DFT results

RPBE on rescaled r²SCAN geometries run on cubic Nb-Al compound Nb3Al in Pm-3n, no. 223, freestanding (110) thin film (t = 1.01 nm), 11-atomic-layer slab, Nb-terminated on both sides, unrelaxed spacing of 0.92 Å to the subsurface Al layer (remark: this method missed its lab check on elements' work functions) finished: electron work function = 3.39 eV